Simulation summary

Formula  Symmetry  System  Method  Computed bandgap [eV]
NbTiSSe3  P3m1  -  HISS  0.00
LaCuTe  P-6m2  in the LaPdTe lattice  r2SCAN meta-GGA  0.00